Simulation summary

process CuI(g) + e⁻ → Cu(g) + I⁺(g) + 2e⁻; B2GP-PLYP-D3(BJ)//ωB97X-D3(BJ) (remark: not checked against measurements; includes a large, rough spin-orbit shift); thermochemical threshold energy at 0 K 13.03 eV
the reaction H2O* + Br* → HBr* + OH* on Si-terminated hexagonal MoSi2(10-11); RPBE//rev-vdW-DF2 (remark: not checked against measurements; the surface itself rearranges); reaction energy (each species adsorbed separately) 0.31 eV
clean TiN(100) vs. a-SiO2 with 4.1 OH/nm², initial uptake of bis(ethylbenzene)molybdenum after the inhibitor aniline (100 Pa; a full layer wherever it stays), precursor at 10 Pa; transition-state theory on r2SCAN+rVV10 (no better than guessing on published processes) (remark: this method missed its lab check on sticking probabilities; first steps on ideal surfaces, not a film's selectivity; one patch of a glass that a learned potential made; the limits are for a further step that takes 1 s or no time; the slab has a lower form; this approach missed its lab check on selectivity; uptake on SiO2 is rough; uptake on TiN(100) may be too low); lower limit of log10 of the uptake rate on TiN(100) over that on SiO2 (150 °C) -43.7; lower limit of log10 of the uptake rate on TiN(100) over that on SiO2 (250 °C) -35.4; lower limit of log10 of the uptake rate on TiN(100) over that on SiO2 (350 °C) -29.7; upper limit of log10 of the uptake rate on TiN(100) over that on SiO2 (150 °C) -42.3; upper limit of log10 of the uptake rate on TiN(100) over that on SiO2 (250 °C) -31.6; upper limit of log10 of the uptake rate on TiN(100) over that on SiO2 (350 °C) -24.2
dried amorphous SiO2, with strained, exposed Si and 1.4 free OH per nm², C atom (bonded to N and 2 C; C-N 1.37 Å, C-C 1.39 to 1.40 Å) of intact adsorbed benzotriazole, coverage 0.69 per nm²; PBEsol ΔSCF on r2SCAN+rVV10 geometries (remark: not checked against measurements; one small patch, and a learned potential made the glass; the surface is metastable, as it has a lower form); core-level C 1s binding-energy shift (relative to C bonded to N and 2 C in gaseous benzotriazole, 1.36, 1.39 and 1.41 Å from its heavy neighbours) 1.26 eV
clean m-HfO2(-111), N atom (bonded to N) of intact adsorbed N2O, coverage 0.76 per nm²; r2SCAN on r2SCAN+rVV10 geometries; Bader charge of N (ground state) 0.49 e
clean (100)-oriented TiN surface, reaction RuCp2 → C10H9Ru* + H* (by C-H scission, with the H going to the surface's N; RuCp2 = bis(cyclopentadienyl)ruthenium) at a full inhibitor layer of butanal (bound by butanal → C4H7O* + ½ H2; 5.6 per nm²), less one molecule per cell,, 1.78 nm² cell; r2SCAN+rVV10 (remark: not checked against measurements; a spectator ligand has slipped on or left its metal); reaction energy (from the separated reactants to the adsorbed products) 2.84 eV
clean Si0.5Ge0.5(001)-(2×1) surface, reaction Si2H6(g) → Si2H5* + H* (dissociative adsorption) at the two atoms of one dimer (bare Si and bare Si), 2.46 nm² cell; transition-state theory on RPBE//r2SCAN+rVV10 (remark: r2SCAN+rVV10 missed its lab check on barriers; one random arrangement of the alloy); log10 of the rate of crossing the barrier in s⁻¹ (from the gas at 1 Torr, per free site, 400 °C) -1.4; log10 of the rate of crossing the barrier in s⁻¹ (from the gas at 1 Torr, per free site, 600 °C) -0.7; log10 of the rate of crossing the barrier in s⁻¹ (from the gas at 1 Torr, per free site, 800 °C) -0.2; log10 of the rate of crossing the barrier in s⁻¹ (from the gas at 1 Torr, per free site, 1000 °C) 0.2
bare Ru(0001), reaction [C4H9S]* + HfCl4 → Cl* + [C4H9S]HfCl3 at a full inhibitor layer of butanethiol (bound by BuSH → C4H9S* + ½ H2; 5.7 per nm²), less one molecule per cell,, 1.57 nm² cell; r2SCAN+rVV10 (remark: not checked against measurements; the separated products may be too high); reaction energy (from the separated reactants to the separated products) 0.89 eV
aqueous cleavage of the Si-O bond of Si(OH)2-O in the ring Si(OH)2O(SiH2O)3 (a cluster model of SiO2) by F⁻, 3 further explicit waters, etchant at 1 mol/L, associative path; LC-ωPBE-D3(BJ)/SMD//B3LYP-D4 (remark: this method missed its lab check); Gibbs energy of the reactant complex relative to the separated reactants (25 °C) 21.1 kJ/mol; Gibbs energy of the first transition state relative to the separated reactants (Si-F forms, 25 °C) 39.6 kJ/mol; Gibbs energy of the intermediate relative to the separated reactants (adduct, 25 °C) 34.3 kJ/mol; Gibbs energy of the second transition state relative to the separated reactants (Si-O breaks, 25 °C) 68.9 kJ/mol; Gibbs energy of the product complex relative to the separated reactants (25 °C) 38.9 kJ/mol
hexagonal Y5Ge3C (P63/mcm); r²SCAN; lattice constant a 8.482 Å; lattice constant c 6.517 Å
gaseous GeCl2Br, name: bromodichlorogermyl radical; ωB97X-D3(BJ); harmonic wavenumber (mode 1 of 6 in ascending order) 108 cm-1; harmonic wavenumber (mode 2 of 6 in ascending order) 124 cm-1; harmonic wavenumber (mode 3 of 6 in ascending order) 158 cm-1; harmonic wavenumber (mode 4 of 6 in ascending order) 309 cm-1; harmonic wavenumber (mode 5 of 6 in ascending order) 422 cm-1; harmonic wavenumber (mode 6 of 6 in ascending order) 441 cm-1
reaction Ta((CH3)3CNH)(NH2)* → Ta((CH3)3CNH)(NH)* + H* on N-terminated ε-TaN(10-11); harmonic transition-state theory on optB88-vdW//rev-vdW-DF2 (remark: the same calculation in rev-vdW-DF2 missed its lab check on barriers); log10 of the forward rate constant in s⁻¹ (200 °C) 4.4; log10 of the forward rate constant in s⁻¹ (300 °C) 6.0; log10 of the forward rate constant in s⁻¹ (400 °C) 7.3; log10 of the backward rate constant in s⁻¹ (300 °C, per site at unit coverages) -4.0
InGaZnO4 (P2/m), vacancy of O next to a vacancy of Zn, Ga and Zn ordered in rows, charge +1, spin 1/2, on the O site with 2 Ga and 2 Zn at a mean 1.99 Å, about C1 symmetry, nucleus: Ga with 4 O at 1.84 to 1.96 Å, 3.84 Å from the atom with the most spin; r2SCAN on HSE06 geometries (remark: the sign means little, as η is near 1); quadrupole coupling eQVzz/h of ⁶⁹Ga 19.0 MHz
gas-phase reaction CuCp(py) → CuCp + pyridine, py: pyridine; a collision-limit estimate on r2SCAN-D4//PBE0-D3(BJ) (remark: not checked against measurements); log10 of an upper bound on the high-pressure rate constant in s⁻¹ (200 °C) -4.4; log10 of an upper bound on the high-pressure rate constant in s⁻¹ (300 °C) -0.7; log10 of an upper bound on the high-pressure rate constant in s⁻¹ (400 °C) 1.9
adsorbed WO2I on W(110); RPBE//rev-vdW-DF2 (remark: the same calculation in rev-vdW-DF2 missed its lab check; some starts fell apart, so it may be short-lived); adsorption energy (negative if bound) -3.82 eV; formation energy (against W(s), HI(g), H2O(g) and H2(g)) -2.48 eV
neutral Ca atom interacting with a neutral Tc atom in vacuum, lowest electronic state found, relative to the separate atoms; scalar-relativistic PBE0 (remark: not checked against measurements); interaction energy (0.6 Å apart) 867.6 eV; interaction energy (0.7 Å apart) 519.3 eV; interaction energy (0.8 Å apart) 306.1 eV; interaction energy (0.9 Å apart) 183.0 eV; interaction energy (1 Å apart) 113.1 eV; interaction energy (1.1 Å apart) 71.38 eV
the reaction AlH(CH3)2Cl* → AlH(CH3)2* + Cl* on Al/Co-terminated CoAl(110); RPBE//rev-vdW-DF2 (remark: this method puts whole depositions too far uphill); reaction energy (each species adsorbed separately) -0.50 eV
Si-doped Σ3 (111)[1-10] symmetric tilt grain boundary of fcc Ir, one solute atom per 0.77 nm²; r²SCAN (remark: only its sign was checked against measurements); Rice-Wang change in the work of separation per solute atom (negative if embrittling) (solute at its most stable site on either fracture surface) -0.80 eV; change in the work of separation per area (solute at its most stable site on either fracture surface) -0.17 J/m²
Se divacancy (both sites in one atomic plane) in a puckered SnSe monolayer in vacuum; dielectric-dependent range-separated hybrid r2SCAN (remark: an unsure charge correction; such values missed their lab check); transition level above valence band (+2/+1) 0.66 eV; transition level below conduction band (+2/+1) 1.53 eV; transition level relative to the vacuum level (+2/+1) -4.42 eV; transition level above valence band (0/-2) 1.42 eV; transition level below conduction band (0/-2) 0.78 eV; transition level relative to the vacuum level (0/-2) -3.67 eV
gas-phase release of a singly charged chlorine cation from InCl2I⁺ to form InClI; ωB97M-V//ωB97X-D3(BJ) (remark: not checked against measurements); dissociation energy at 0 K 6.99 eV
gas-phase reaction PCl2(NMe2) → PCl2 + NMe2; a collision-limit estimate on ωB97M-V//PBE0-D3(BJ) (remark: not checked against measurements); log10 of an upper bound on the high-pressure rate constant in s⁻¹ (200 °C) -14.4; log10 of an upper bound on the high-pressure rate constant in s⁻¹ (300 °C) -8.5; log10 of an upper bound on the high-pressure rate constant in s⁻¹ (400 °C) -4.4
PF2⁻ + O dissociation channel of electron attachment to an isolated POF2 molecule; CCSD(T)//ωB97X-D3(BJ) (remark: not checked against measurements); thermochemical threshold energy at 0 K 4.37 eV
interstitial Mg in Si-rich a-SiN:H (13 at.% H), charge +1, Fermi level at mid-gap, mean over cells' lowest sites; DD-PBE0 on r2SCAN geometries (remark: not checked against measurements; the glass is a bond-switching model; charge or spin leaves the guest in some cells; the glass settled further in some cells; the guest binds to a flaw of the glass in some cells); solution energy (against a free Mg atom) -0.34 eV
neutral Pd atom interacting with a neutral W atom in vacuum, lowest electronic state found, relative to the separate atoms; scalar-relativistic r2SCAN (remark: not checked against measurements; lacks spin-orbit coupling, which matters here); interaction energy (1.8 Å apart) 2.062 eV; interaction energy (2 Å apart) -1.167 eV; interaction energy (2.2 Å apart) -2.144 eV
thiospinel CuZr2S4, r2SCAN structure; HSE06 + Boltzmann transport with a constant mean free path (remark: not checked against measurements); transverse orbital magnetoresistance Δρ/ρ (averaged over three axes, with field times mean free path at 100 T nm) 0.53 %; transverse orbital magnetoresistance Δρ/ρ (averaged over three axes, with field times mean free path at 1000 T nm) 18 %; longitudinal orbital magnetoresistance Δρ/ρ (averaged over three axes, with field times mean free path at 100 T nm) 0.043 %; longitudinal orbital magnetoresistance Δρ/ρ (averaged over three axes, with field times mean free path at 1000 T nm) 1.1 %
rearranged form of bare C54-TiSi2(001), after adsorbing 5.1 Cl per nm², 1.57 nm² cell; r2SCAN+rVV10 (remark: a rebuilt layer, which a real surface needn't reach); mean Bader charge before the modification (surface Ti bonded to 1 Cl of the added atoms) 1.25 e; mean Bader charge after the modification (surface Ti bonded to 1 Cl of the added atoms) 1.44 e; mean length of the intact back bonds to Si, Ti before the modification (surface Ti bonded to 1 Cl of the added atoms) 2.634 Å; mean length of the intact back bonds to Si, Ti after the modification (surface Ti bonded to 1 Cl of the added atoms) 2.761 Å
gas-phase ion-pair formation e⁻ + Ru(cod)(CO) → Ru(cod)⁻ + CO⁺ + e⁻, cod: 1,5-cyclooctadiene; B2GP-PLYP-D3(BJ)//ωB97X-D3(BJ) (remark: not checked against measurements); thermochemical threshold energy at 0 K 15.84 eV
wurtzite Al0.75Sc0.25N containing 25 at.% gallium relative to total cations, stress-free, one quasi-random Al24Sc12Ga12N48 cell; r2SCAN+rVV10; effective coordination number of Al 4.0; mean bond length of Al 1.900 Å; effective coordination number of Ga 4.0; mean bond length of Ga 1.957 Å; effective coordination number of Sc 4.0; mean bond length of Sc 2.073 Å
trisilicon tetranitride, N recoil, β-Si3N4 structure, on a threefold axis, bonded to 3 Si, 182-atom cell at 0 K, kicked along [0.03 -0.27 0.24 1], 41° from pointing at a bonded neighbour, on a line that passes 0.9 Å from the N atom 2.7 Å ahead, one trajectory after a recoil of 17.2 eV; HSE06 on r2SCAN geometries (remark: not checked against measurements); energy stored in the relaxed damage 8.44 eV
Al-doped rutile TiO2 with 2 Al replacing Ti and 1 O vacancy per 16 formula units, lowest arrangement found, (001) film clamped to the lattice of RuO2, space group Fmm2, the ideal rutile cell's axes a ≤ b, single domain at 0 K and fixed strain; LDA (remark: the same calculation in r2SCAN+rVV10 missed its lab check; the rutile cell can't hold a distortion that may lower it; functionals disagree on whether it's polar; the cell is polar, so this may be a frozen ferroelectric's response; undoped rutile TiO2 comes out much too soft); permittivity between fields of ±1 MV/cm (normal to the film) 181; polarization induced by 1 MV/cm (normal to the film) 15.96 μC/cm²; energy density stored at 1 MV/cm (normal to the film) 6.85 J/cm³
monoclinic zirconium(IV) oxide, Re atom occupying a Zr lattice site, net spin 2 μB at charge +1 and 3 μB at charge 0; r2SCAN + one-dimensional multiphonon theory with HSE06 coupling (remark: a lower electronic state was found; from an extrapolated curve; other routes probably dominate; near or past the s-wave limit, so it only shows fast capture; depends on where the coupling is taken; such values missed their lab check badly, and real capture can be far faster); direct multiphonon capture cross-section at 300 K (electron capture at charge +1) 3.6e-14 cm²
cubic columbium (Im-3m), (6 5 -1) free surface, unreconstructed, vicinal to (110); LDA on rescaled PBEsol geometries (remark: not checked against measurements); surface energy 2.52 J/m2